First-principles data

Compound & Space group & Case & Method & Remark & Result \\
\hline
As$_2$Se$_3$ with an amorphous structure & - & one CO2 molecule, at one cell's bottleneck, centred 1.16 Å from the nearest atom of the undisturbed glass, closest contact O to As 2.84 Å & transition-state theory on r2SCAN+rVV10 & not checked against measurements; a learned potential made the glass; uncertain by an order of magnitude or more; a real film may be far more permeable & log10 permeability coefficient (mol m⁻¹ s⁻¹ Pa⁻¹) for that cell at 25 °C, dilute gas -31.3; log10 permeability coefficient (mol m⁻¹ s⁻¹ Pa⁻¹) for that cell at 200 °C, dilute gas -25.5; log10 permeability coefficient (mol m⁻¹ s⁻¹ Pa⁻¹) for that cell at 400 °C, dilute gas -22.4 \\
hydroxylated wurtzite ZnO(0001) with a bridging OH density of 5.6 × 10¹⁴ cm⁻² & - & surface O atom (bonded to H and Zn, and to Si of the adsorbate; donating an H bond to O; 0.6 Å above the adsorbate-free surface's top heavy atom) beside intact adsorbed SiH2I2, coverage 0.92 per nm² & r2SCAN+rVV10 & the slab has an unscreened polarization field; at best metastable, as a reacted form is lower; a bond of the surface opens & interatomic distance between bonded O and H atoms 1.01 angstrom; interatomic distance between bonded O and Zn atoms 2.04 angstrom; distance from surface O to the bonded Si atom of the adsorbate 1.73 angstrom; H···O hydrogen-bond length (as donor) 1.58 angstrom \\
homogeneous gas reaction Ga(C$_2$H$_5$)$_3$ + F → Ga(CH$_3$CH)(C$_2$H$_5$)$_2$ + HF (abstraction by F) & - & - & transition-state theory with Eckart tunneling on ωB97M-V//ωB97X-D3(BJ) & in ωB97M-V at 300 °C it's limited by collisions, so only an upper bound; overstated, as the saddle lies below the reactants; the pair may be trapped as a complex & log10 of the per-collision reaction probability at 100 °C in the high-pressure limit 0.0; log10 of the per-collision reaction probability at 200 °C in the high-pressure limit 0.0; log10 of the per-collision reaction probability at 300 °C in the high-pressure limit 0.0; log10 of the per-collision reaction probability at 400 °C in the high-pressure limit 0.0 \\
4H-SiC & P63mc & P on Si's site next to Ti on Si's site, 4H polytype, charge +1, C1 symmetry & DFT (r2SCAN) & - & mean P–C distance (defect P to 4 C neighbours) 1.812 angstrom; total spin magnetic moment 0 μB \\
α-alumina & - & lead atom occupying an aluminum lattice site (Pb$_{Al}$), net spin 0 μB at charge +1 and 1 μB at charge 0 & DFT (r2SCAN) & such barriers missed their lab check, and real ones can be far lower & classical electron trapping barrier from configuration-coordinate potential energy curves, defect charge +1 before capture 0.90 eV; Marcus-theory energy barrier to electron capture, initial charge +1 1.03 eV; classical hole-capture energy barrier from the crossing of the configuration-coordinate curves, initial charge 0 0.91 eV; Marcus barrier for hole capture in charge state 0 0.61 eV \\
gas-phase dissociative ionization e⁻ + WCl5(NEt2) → WCl4(NEt2) + Cl⁺ + 2 e⁻ & - & - & r2SCAN-D4//ωB97X-D3(BJ) & not checked against measurements & minimum energy thermochemically required for the reaction at 0 K 15.54 eV \\
cobalt aluminide (CoAl) & Pm$\bar{3}$m & in tension along [221], other stresses relaxed & DFT (r2SCAN) & run without spin, though a magnetic state lies lower at the highest stress & interatomic distance of the most elongated Co-Al neighbor pair at 12.5% strain in tension 2.730 angstrom; interatomic distance of the most elongated Co-Al neighbor pair at 15% strain in tension 2.790 angstrom \\
a-In-Zn-O (cation ratio In:Zn = 2:1) & - & O atom (bonded to 3 In at 2.09 to 2.12 Å), defect-free, quenched sample 6 & r2SCAN with semicore states & such values missed their lab check; a learned potential made the glass & electric quadrupole coupling constant C_Q of the O-17 nucleus 4.89 MHz \\
gallium nitride (GaN) & - & fluorine atom occupying a nitrogen lattice site adjacent to an aluminum atom occupying a gallium lattice site (F$_{N}$–Al$_{Ga}$), charge +1, spin 1/2, about Cs symmetry, nucleus: Ga with 3 N at 1.89 to 1.91 Å, 3.4 Å from the atom with the most spin, mean of 2 alike & r2SCAN on HSE06 geometries & this charge is never the stable one; the isotropic part lacks core polarization; in a test radical the isotropic part was over 25% off the all-electron value & Fermi contact term for ⁶⁹Ga 123 MHz; ⁶⁹Ga anisotropic hyperfine parameter b (A∥ = a + 2b) 13.2 MHz \\
a-InGaZnO (In:Ga:Zn = 2:3:1) & - & H atom (neighbours Zn at 1.73 Å (which has 4 O), In at 1.84 Å (5 O); nearest O at 2.42 and 2.50 Å) at an O vacancy with one H 2.3 Å away (charge 0; as H on metal; the missing O was bonded to 2 In and 1 Ga; the metals nearest to the vacant site are Ga at 1.6 Å, In at 1.9 Å, In at 3.3 Å, In at 3.4 Å and Ga at 3.6 Å) & HSE06 on r2SCAN geometries & a learned potential made the glass; this form is never the stable one in HSE06 & s-orbital spin population in the atom's PAW sphere 0.008 electrons \\
Ir(acac)(CO)2 adsorbed on Ir(211) precovered with 2.2 B per nm² & - & 1.82 nm² cell, acac: acetylacetonate & r2SCAN+rVV10//rev-vdW-DF2 & the same calculation in rev-vdW-DF2 missed its lab check on clean surfaces; it binds differently on the clean surface & E$_{ads}$ − E$_{ads}$(clean surface), positive if weaker 1.08 eV \\
a shorted capacitor of wurtzite Ga0.67Sc0.33N (0001) between N-ended VN(111) electrodes & - & 8 cation planes thick, ordered alloy with zigzag chains of the rarer cation, rock-salt VN strained to fit the film, abrupt single-domain model, planes counted from the interface that the polarization points away from & r2SCAN+rVV10 & not checked against measurements; an electrode reconstructed & mean Bader charge per cation in cation plane 1 1.70 e; mean Bader charge per cation in cation plane 2 1.71 e; mean Bader charge per cation in cation plane 3 1.70 e; mean Bader charge per cation in cation plane 4 1.70 e; mean Bader charge per cation in cation plane 5 1.69 e; mean Bader charge per cation in cation plane 6 1.70 e \\
cobalt disilicide (CoSi$_2$) & Fm$\bar{3}$m & randomly distributed Al_Si substitutional defects, 12.1 per 100 lattice sites, or 18% of the Si sites, atoms at rest, averaged over directions & PBEsol + Kubo-Greenwood & - & ρ$_0$ 13.6 μΩ·cm; ρ$_{res}$/c (c = defect concentration) 1.1 μΩ cm per % of sites \\
cubic SrTiO$_3$ (Pm-3m) with Ta at 6.25% of the Ti positions and a dopant density of 1.0 × 10²¹ /cm³ & - & periodic array of neutral dopants, at the undoped r2SCAN lattice, no spin-orbit coupling & LAK on r2SCAN geometries & the same calculation in HSE06 missed its lab check; forms that distort the whole host were lower & ε$_F$ − ε$_v$ 2.776 eV; electron Drude effective mass 0.759 m₀; unscreened plasma frequency 1.38 eV \\
HZO (HfZrO$_4$) & Pc & hydrogen interstitial adjacent to an yttrium atom occupying a hafnium lattice site (H$_{i}$–Y$_{Hf}$), polar orthorhombic phase, Hf and Zr in alternate (001) planes, charge 0 & DFT (r2SCAN) & such values missed their lab check & initial-state O 1s core-level binding energy shift relative to the pristine crystal for an atom 1.1 Å from the defect center 1.51 eV; initial-state O 1s core-level binding energy shift relative to the pristine crystal for an atom 2.0 Å from the defect center -0.23 eV; initial-state O 1s core-level binding energy shift relative to the pristine crystal for an atom 2.2 Å from the defect center -0.20 eV; initial-state O 1s core-level binding energy shift relative to the pristine crystal for an atom 2.4 Å from the defect center -0.24 eV; initial-state O 1s core-level binding energy shift relative to the pristine crystal for an atom 2.8 Å from the defect center -0.28 eV; initial-state O 1s core-level binding energy shift relative to the pristine crystal for an atom 2.9 Å from the defect center 0.10 eV \\
c-indium oxide & - & vacancy on the indium sublattice adjacent to a magnesium atom occupying an indium lattice site (V$_{In}$–Mg$_{In}$), on the In site with 6 O neighbours at a mean 2.18 Å and the In site with 6 O neighbours at a mean 2.19 Å, net spin 4 μB at charge +2 and 3 μB at charge +1 & hybrid DFT (HSE06) & the same atoms are lower as another defect & mass-weighted lattice relaxation ΔQ between the +2 and +1 charge states 2.93 amu^½ Å; ΔR$_{max}$ between charge states +2 and +1 0.16 angstrom \\
the reaction CH3F* → CH3* + F* on Hf/N-terminated HfN(100) & - & - & rev-vdW-DF2 & a structure isn't fully relaxed & C-F bond length in the transition state (breaking bond) 1.75 angstrom; ν‡ (magnitude of the imaginary frequency, fixed slab) 457 cm⁻¹; net Bader charge of the adsorbate at the transition state -0.40 e; zero-point energy correction to the forward activation energy -0.11 eV \\
hydroxylated hexagonal La$_2$O$_3$(0001) with a surface OH concentration of 10.0 × 10¹⁴ cm⁻² & - & O atom (in C3H7AlO; bonded to C and Al) of the adsorbed product of the step O-H* + O-AlMe(OiPr)* → (O)2Al(OiPr)* + CH4 (earlier: AlMe2(OiPr) monomer binds at O-H and loses Me as CH4), coverage 0.83 per nm² & r2SCAN on r2SCAN+rVV10 geometries & one of several forms of this termination; the surface is metastable, as it has a lower form; the product may have lower forms & initial-state Bader charge of O (no core hole) -1.39 e \\
gaseous Pd(NH2)(hfac)⁻ & - & anion of: amido(hexafluoroacetylacetonato)palladium & ωB97M-V//ωB97X-D3(BJ) & - & ground-state multiplicity 2 \\
amorphous Al2O3 on amorphous InGaZn4O7 & - & O atom (bonded to 2 Ga at 1.89 to 1.99 Å, 1 Al at 1.93 Å and 1 Zn at 2.16 Å; 3.0 Å from the defect's centre; 0.9 Å into the amorphous InGaZn4O7 from the interface) at an O vacancy with added F (charge +1; 0.3 Å into the amorphous Al2O3 from the interface) in a stack & PBEsol ΔSCF on HSE06 geometries & atoms' shifts narrowly missed their lab check; one small model of the interface & O 1s CLS vs. the same atom with the defect absent 0.71 eV; initial-state O 1s binding energy shift relative to the same atom in the defect-free structure 0.72 eV; final-state component of the O 1s CLS vs. the same atom in the defect-free cell -0.01 eV \\
interstitial H near the interface of Si$_3$N$_4$ on the polar faces of GaN & - & 2.3 Å into the GaN from interface 1, the Ga face, (0001), of GaN against Si3N4, bonded to 1 N at charge +1, bonded to 2 Ga at charge -1, Fermi level at the VBM of GaN, against H2 molecules & hybrid DFT (HSE06) & one site in one model; not checked against measurements & formation energy, charge state +1 -0.80 eV; formation energy, charge state 0 2.96 eV; formation energy, charge state -1 4.84 eV \\
tungsten disilicide (WSi$_2$) & I4/mmm & Cl$_{i}$ diffusion, at the highest saddle for diffusion in three dimensions, Cl next to 4 Si and 1 W, host Si displaced off the lattice sites & DFT (r2SCAN) & - & lower local-mode energy ħω_⊥ of chlorine transverse to the path (frozen host) 31 meV; vibrational quantum of Cl for the higher of two modes orthogonal to the reaction coordinate (rigid host) 56 meV \\
an extra Si atom in amorphous NbN & - & relaxed from the largest voids, mean over sites & RPBE on r2SCAN geometries & the same calculation in r2SCAN missed its lab check; a learned potential made the glass; other atoms move most in some hops; the glass settled further at some sites; single hops understate the barrier to diffusion & migration barrier of the lowest-energy single hop, relative to its starting site 1.32 eV; solution energy at the saddle point of the lowest-barrier hop, relative to bulk Si 2.04 eV \\
adsorbate-free Mo(110) & - & band of the bend of CH bonded to two C and two Mo (mixed with the C-C stretch of CH bonded to two C and Mo; skeletal bend at CH bonded to two C and two Mo; the 2nd highest in wavenumber of 3 such; one mode per cell) at the reacting site after the step aniline → NHPh* + H* (aniline dissociates at a bond to H), 1.1 nm² cell & r2SCAN+rVV10 & such values missed their lab check in r2SCAN+rVV10; the product may have lower forms & ω$_{harm}$ 885 cm⁻¹ \\
amorphous Si4O5N2 & - & reaction Si-O + HBr → Si-Br + H-O of one molecule with one Si-O bond, at one 1.66 Å bond picked as typical, with the attacked Si bonded to 3 O and 1 N, and the leaving O to 2 Si at an angle of 93° to the bond & PBE0-D3(BJ) on r2SCAN+rVV10 geometries & a learned potential made the glass & calculated band gap at Γ of the host cell before the molecule is added 5.80 eV; calculated Γ-point electronic gap of the cell in the initial state (molecule in place, not yet reacted) 5.83 eV \\
gaseous SeH(NEt2) & - & name: (diethylamido)hydridoselenium & binary-encounter-Bethe (BEB) theory on G0W0 levels//ωB97X-D3(BJ) & this method missed its lab check & maximum total electron-impact ionization cross section 19.2 Å² \\
SiO$_2$-covered Si$_3$N$_4$ & - & Si atom (bonded to 4 N at 1.66 to 1.74 Å; 3.1 Å from the defect's centre; 6.8 Å into the amorphous Si3N4 from the other interface) at an N vacancy (charge -3; 4.6 Å into the amorphous Si3N4 from the interface) in a stack & HSE06 ΔSCF & atoms' shifts narrowly missed their lab check; one small model of the interface; atoms move off their sites; the frozen core made Si's shifts 12% too large in test molecules & Si 2p CLS vs. the same atom with the defect absent -3.05 eV \\
copper (Cu) & Fm$\bar{3}$m & ordered Bi-for-Cu substitution (1 per 16 Cu sites), neutral Cu15Bi cell of symmetry Im-3m, in tension along [110], other stresses relaxed & DFT (r2SCAN) & - & transverse strain ε$_⊥$ orthogonal to [001] and the load under an applied tensile strain of 8.1% 1.7 %; transverse strain ε$_⊥$ orthogonal to [001] and the load under an applied tensile strain of 8.8% 2.0 %; transverse strain ε$_⊥$ orthogonal to [001] and the load under an applied tensile strain of 10% 3.0 % \\
an extra Ag atom in hydrogenated amorphous silicon carbonitride (SiCN:H) with 39% H & - & Fermi level at mid-gap & DD-PBE0 on r2SCAN geometries & not checked against measurements; the glass is a bond-switching model; no lower charge was tried & preferred charge state 1 e \\
Ruddlesden-Popper Ca4Zr3O10 & - & (001) film at +2% biaxial strain, space group Pc, the ideal Ruddlesden-Popper cell's axes a ≤ b & DFT (LDA) & not checked against measurements; the Ruddlesden-Popper cell can't hold tilts that may lower it & ionic dipole moment per unit volume from formal charges 23.8 μC cm⁻² \\
interstitial O near the interface of amorphous HfO2 on amorphous InGaZn4O7 & - & 2.4 Å into the amorphous HfO2 from interface 1, bonded to 3 Hf + 1 O at charge +2, bonded to 4 Hf at charge -2 & HISS & one site in one model; shallow levels aren't counted; includes a wider rearrangement of the stack; the defect moves or rebonds away from this site & preferred charge state for a Fermi level at the valence band top of amorphous InGaZn$_4$O$_7$ 2 e; stable charge state with the Fermi level at the conduction band minimum of a-InGaZn$_4$O$_7$ -2 e \\
antipolar orthorhombic (Pbca) ZrO$_2$ doped with 12.5 cat.% Ga, charge-compensated by oxygen vacancies on 3.12% of the O sites & - & clamped to the polar phase's (001) plane at +2% biaxial strain, in its own lowest orientation, one quasi-random Zr28Ga4O62 cell & DFT (r2SCAN) & not checked against measurements & min(a$_{pc}$, b$_{pc}$, c$_{pc}$) 4.936 angstrom; middle pseudocubic lattice parameter 5.155 angstrom; length of the longest pseudocubic cell edge 5.389 angstrom \\